Computed values

Task: estimate the PBEsol result for the scandium zinc antimonide Sc<sub>2</sub>ZnSb (space group Amm2, #38).
Answer: bulk modulus 81 GPa

Q: What does PBEsol give for Ca2LaSc (space group P4mm)?
A: The bulk modulus is 25 GPa.

Q: What does PET-OMAD-S (machine-learned potential) give for BaSr3N4Cl2 (space group P1)?
A: The bulk modulus is 42 GPa.

Task: estimate the PBEsol result for the Hf-Nb-Bi compound Hf<sub>2</sub>NbBi (space group P4/mmm, #123).
Answer: bulk modulus 126 GPa

Task: estimate the PBEsol result for AgZnInSeS2 (space group P1) (remark: doubtful: it relaxed to a cell whose proportions differ from the given one's by over 8%).
Answer: bulk modulus 63 GPa

Task: estimate the PBEsol+D3 result for the potassium gold hydride K<sub>2</sub>AuH<sub>5</sub> (space group I4mm, #107).
Answer: bulk modulus 16 GPa

Q: What does PET-OMAD-S (machine-learned potential) give for AlGa3O6 (space group Cm)?
A: The bulk modulus is 170 GPa.

Q: What does r2SCAN give for MgAl2B6 (space group R-3m)?
A: The bulk modulus is 189 GPa.

Task: estimate the PET-OMat-S (machine-learned potential) result for CaPdCu2 (space group R3m).
Answer: bulk modulus 52 GPa

Task: estimate the PBEsol result for the Nb-Cu compound NbCu<sub>2</sub> (space group I4/mmm, #139).
Answer: bulk modulus 175 GPa

Task: estimate the PET-MAD-S 1.6 (machine-learned potential) result for CuNaFrPo<sub>2</sub> (space group I-4m2, #119) (remark: doubtful: it relaxed to a cell whose proportions differ from the given one's by over 8%).
Answer: bulk modulus 23 GPa

Task: estimate the r2SCAN result for ordered In<sub>3</sub>AsSe<sub>0.5</sub>S<sub>1.5</sub> (space group C2, #5).
Answer: bulk modulus 65 GPa

Task: estimate the PET-OMAD-S (machine-learned potential) result for TaAl3 (space group P4/mmm).
Answer: bulk modulus 107 GPa

Q: What does PET-OMat-S (machine-learned potential) give for LiAlS2 (space group I-42d)?
A: The bulk modulus is 46 GPa.

Q: What does PET-MAD-S 1.6 (machine-learned potential) give for the cesium lanthanum telluride CsLaTe<sub>2</sub> (space group R-3m, #166)?
A: The bulk modulus is 24 GPa.

Q: What does PBEsol give for the copper mercury aluminum sulfide CuHg<sub>2</sub>AlS<sub>4</sub> (space group I-4, #82)?
A: The bulk modulus is 73 GPa.

Q: What does PBEsol give for Be<sub>4</sub>SiC<sub>3</sub>N<sub>8</sub> (space group C2, #5)?
A: The bulk modulus is 108 GPa.

Q: What does PBEsol give for HfNa<sub>2</sub>TeO<sub>6</sub> (space group R-3, #148)?
A: The bulk modulus is 140 GPa.

Q: What does PET-OMat-S (machine-learned potential) give for Nb3W2Mo (space group Amm2)?
A: The bulk modulus is 225 GPa.

Task: estimate the SevenNet-0 (machine-learned potential) result for PbAgBaNaSe<sub>4</sub> (space group I-4, #82).
Answer: bulk modulus 29 GPa

Q: What does HSE06 give for the yttrium nickel boride YNiB<sub>2</sub> (space group Amm2, #38)?
A: The bulk modulus is 135 GPa.

Task: estimate the PET-OMAD-S (machine-learned potential) result for the Ti-Ru-Rh-Al compound TiRu<sub>2</sub>RhAl<sub>2</sub> (space group Cmmm, #65).
Answer: bulk modulus 202 GPa

Q: What does PBEsol give for the potassium silver bismuth chloride KAg<sub>2</sub>BiCl<sub>6</sub> (space group R-3, #148)?
A: The bulk modulus is 15 GPa.

Task: estimate the PBEsol result for ordered In<sub>0.8</sub>Al<sub>0.2</sub>Sb<sub>0.2</sub>P<sub>0.8</sub> (space group Imm2, #44).
Answer: bulk modulus 64 GPa